DFT results

β-Si3N4(0001) with 6.0 OH and 6.0 NH per nm², carrying the product of O-H* + RuCp2 → O-Ru(C5H5)* + CpH, reaction Ru(C5H5)* + H2 → RuH(C5H5)* + H* (with that H on an atom that held the fragment), 1.50 nm² cell | r²SCAN+rVV10 (remark: not checked against measurements; the slab has a lower form) | energy of the adsorbed products relative to the separated reactants, with surface annealing -0.19 eV
AlN(0001), with NH2 on three in four of the top Al atoms and NH3 on the rest, carrying the product of Mo(cht)(CO)3 → Mo(cht)(CO)2* + CO, H2 adsorbed, 1.00 nm² cell, gas at 10 Pa | transition-state theory on rev-vdW-DF2//r²SCAN+rVV10 (remark: not checked against measurements; the polar slab has an unscreened field) | log10 θeq of the intact molecule at 250 °C, neglecting reactions -7.2
amorphous HfO2 with 6.7×10¹⁴ OH/cm², reaction C2H6ClOSi* + H* → C2H7ClOSi at a full inhibitor layer of dichlorodimethylsilane (bound by SiMe2Cl2 + H* → SiC2H6Cl* + HCl; 3.3 per nm²), 1.19 nm² cell | transition-state theory on HSE06-D3(BJ)//r²SCAN+rVV10 (remark: r2SCAN+rVV10 missed its lab check on layers' densities and losses; one patch of a glass that a learned potential made; the saddle may be that of another motion) | Arrhenius parameter Ea for the forward rate constant at 250 °C 0.78 eV | log10(kf/s⁻¹) at 250 °C 6.4 | log10 of the back-reaction rate constant in s⁻¹ at 250 °C 11.3
bare W(110), reaction Mo(CO)6 → Mo(CO)5* + CO* at a full inhibitor layer of aniline (bound by aniline → C6H6N* + ½ H2; 2.7 per nm²), less one molecule per cell,, 1.48 nm² cell | r²SCAN+rVV10 (remark: not checked against measurements; other bonds change too) | adsorbed-product state energy with respect to the isolated reactants -4.47 eV
amorphous SiO2 with 4.1 OH per nm², H2 adsorbed on a full inhibitor layer of CF3COOH (bound by CF3COOH + OH* → C2O2F3* + H2O; 3.4 per nm²), 1.45 nm² cell | transition-state theory on optB88-vdW//r²SCAN+rVV10 (remark: r2SCAN+rVV10 missed its lab check on layers' densities and losses; one patch of a glass that a learned potential made; the slab has a lower form) | Arrhenius E_des for intact molecular desorption at 250 °C 0.07 eV | decadic logarithm of the molecular desorption rate constant in s⁻¹ at 150 °C 11.8 | decadic logarithm of the molecular desorption rate constant in s⁻¹ at 250 °C 11.9 | decadic logarithm of the molecular desorption rate constant in s⁻¹ at 350 °C 12.0 | decadic logarithm of the molecular desorption rate constant in s⁻¹ at 450 °C 12.1
amorphous MoO3 surface bearing 4.1 OH groups per square nanometer, a model of the native oxide on Mo metal, MoCl5 adsorbed on a full inhibitor layer of butylphosphonic acid (bound by BuPO3H2 + OH* → PC4H10O3* + H2O; 3.4 per nm²), 1.46 nm² cell, gas at 10 Pa | transition-state theory on HSE06-D3(BJ)//r²SCAN+rVV10 (remark: not checked against measurements; one patch of a glass that a learned potential made; with estimated vibrations) | log10 θeq of the intact molecule at 400 °C, neglecting reactions -6.8
Si(100)-(2×1) surface with one OH and one H per dimer and all OH groups aligned on one side of the row, reaction O-H* + Hf(MeCp)2Me(OMe) → O-Hf(MeCp)2Me* + MeOH (Hf(MeCp)2Me(OMe) = methoxo(methyl)bis(methylcyclopentadienyl)hafnium), 1.18 nm² cell, gas at 10 Pa | transition-state theory on r²SCAN+rVV10 (remark: this method missed its lab check on sticking probabilities) | Arrhenius activation energy of the reaction from the adsorbed state at 250 °C 0.43 eV | log10 of the prefactor of the reaction from the adsorbed state in s⁻¹ at 250 °C 11.6 | log k (base 10, k in s⁻¹) for the surface reaction from the adsorbed state at 250 °C 7.4 | log10 of the back-reaction rate constant in s⁻¹ at 250 °C 6.7 | decadic logarithm of the reaction probability per incident molecule at 250 °C -3.5
disordered RuO2/Ru(0001) with 3.8 OH nm⁻², a stand-in for ruthenium's native oxide, HfCl4 adsorbed on a full inhibitor layer of butanethiol (bound by BuSH + OH* → C4H9S* + H2O; 3.8 per nm²), 1.57 nm² cell | r²SCAN+rVV10 (remark: not checked against measurements; includes a rearrangement of the surface; one patch of a glass that a learned potential made) | molecular adsorption energy, E(surface + molecule) − E(surface) − E(molecule) -1.42 eV
TiN(111), with a full layer of O in the places of the next N, and H on one O in three, reaction O-H* + Ru(cymene)(chd) → O-Ru(cymene)(chd·H)* (Ru(cymene)(chd) = (1,3-cyclohexadiene)(p-cymene)ruthenium), 0.93 nm² cell | r²SCAN+rVV10 (remark: this method missed its lab check on barriers; a higher saddle may lie on the way; crowded by its periodic images) | energy barrier with respect to the adsorbed state 1.30 eV | transition-state energy relative to the separated reactants -0.06 eV
amorphous Al2O3 with a surface F density of 7.2 nm⁻², HfCl4 adsorbed on a full inhibitor layer of (dimethylamino)trimethylsilane (bound by SiMe3(NMe2) → SiMe3(NMe2)*; 0.9 per nm²), 1.11 nm² cell | transition-state theory on ωB97M-V//r²SCAN+rVV10 (remark: not checked against measurements; one patch of a glass that a learned potential made; the slab has a lower form; with estimated vibrations) | Arrhenius E_des for intact molecular desorption at 250 °C 1.47 eV | decadic logarithm of the molecular desorption rate constant in s⁻¹ at 150 °C 0.0 | decadic logarithm of the molecular desorption rate constant in s⁻¹ at 250 °C 3.4 | decadic logarithm of the molecular desorption rate constant in s⁻¹ at 350 °C 5.7
(2×1)-reconstructed Si0.5Ge0.5(100) with each dimer atom capped by one H, reaction MoO2Cl2 → MoO2Cl* + Cl* (opening one of the surface's Si-Ge bonds), 1.22 nm² cell | r²SCAN+rVV10 (remark: this method missed its lab check on barriers; one random arrangement of the alloy) | energy barrier with respect to the adsorbed state 1.57 eV | transition-state energy relative to the separated reactants 1.11 eV
(0001)-oriented hexagonal La2O3 with a hydroxyl-terminated surface carrying 10.0 OH sites per nm², reaction O-H* + Hf(NMe2)4 → O-Hf(NMe2)3* + HNMe2 (Hf(NMe2)4 = tetrakis(dimethylamido)hafnium), 1.20 nm² cell, gas at 10 Pa | transition-state theory on ωB97M-V//r²SCAN+rVV10 (remark: r2SCAN+rVV10 missed its lab check on sticking probabilities; a lower path may exist; other bonds change too; the slab has a lower form; the surface has many forms, and lower ones may exist) | log10 of the back-reaction rate constant in s⁻¹ at 250 °C 7.0 | decadic logarithm of the reaction probability per incident molecule at 250 °C 0.0
clean (0001) surface of ruthenium, reaction [C11H26NSi]* + HfCp(NMe2)3 → NMe2* + [C11H26NSi]Hf(C5H5)(NMe2)2* (HfCp(NMe2)3 = (cyclopentadienyl)tris(dimethylamido)hafnium) at a full inhibitor layer of (dimethylamino)dimethyl(octyl)silane (bound by SiMe2(nOct)(NMe2) → SiC12H28N* + ½ H2; 1.9 per nm²), less one molecule per cell,, 1.57 nm² cell, gas at 10 Pa | transition-state theory on rev-vdW-DF2//r²SCAN+rVV10 (remark: not checked against measurements; from a constrained structure, not a true saddle; the final products' energy is unknown; the reference layer relaxed to a lower form; with estimated vibrations) | log10 of the net rate per site in s⁻¹ at 150 °C, ignoring competing reactions -31.3 | log10 of the net rate per site in s⁻¹ at 250 °C, ignoring competing reactions -26.6 | log10 of the net rate per site in s⁻¹ at 350 °C, ignoring competing reactions -23.4
distorted cubic TaN(100), bare, bis(dimethylamino)dimethylsilane adsorbed, 1.54 nm² cell, gas at 10 Pa | transition-state theory on rev-vdW-DF2//r²SCAN+rVV10 (remark: not checked against measurements; a structure isn't fully relaxed; its electronic state is in doubt; the ideal slab's distortion is peculiar to this cell) | log10 θeq of the intact molecule at 250 °C, neglecting reactions 0.0
amorphous InGaZnO4 with 6.9×10¹⁴ OH/cm², reaction O-H* + MoOCl4 → O-MoOCl3* + HCl, 1.16 nm² cell | optB88-vdW//r²SCAN+rVV10 (remark: r2SCAN+rVV10 missed its lab check on barriers; a higher saddle may lie on the way; an unconfirmed saddle; includes a rearrangement of the surface; one patch of a glass that a learned potential made; the adsorbed molecule has a nearly broken bond; the slab has a lower form) | energy barrier with respect to the adsorbed state 1.68 eV
clean (111) surface of copper, reaction Ru(EtCp)2 → C14H17Ru* + H* (by C-H scission; Ru(EtCp)2 = bis(ethylcyclopentadienyl)ruthenium) at a full inhibitor layer of thiophene (bound by thiophene → C4H3S* + ½ H2; 4.7 per nm²), 1.48 nm² cell | r²SCAN+rVV10 (remark: not checked against measurements; the inhibitors move aside, over an unknown barrier) | adsorbed-product state energy with respect to the isolated reactants 1.26 eV
bare CoSi2(111) with the surface stacking sequence Si/Co/Si, reaction C4H9S* → C4H8 + SH* at a full inhibitor layer of butanethiol (bound by BuSH → C4H9S* + H*; 3.6 per nm²), 1.10 nm² cell | rev-vdW-DF2//r²SCAN+rVV10 (remark: r2SCAN+rVV10 missed its lab check on layers' densities and losses; a higher saddle may lie on the way; a structure isn't fully relaxed) | energy barrier to reaction 1.39 eV